We ran DLPNO-CCSD(T)/CBS//B3LYP-D4 plus ωB97M-V/SMD solvation with no outer waters on the aqueous half-reaction [Pt(OH)6]²⁻ + 2 H⁺ + 2 e⁻ ⇌ [Pt(OH)4]²⁻ + 2 H2O (remark: the same calculation in ωB97M-V/SMD missed its lab check; the method's mean absolute error on like measurements is 0.29 V) and found that its standard reduction potential vs SHE is 0.82 V.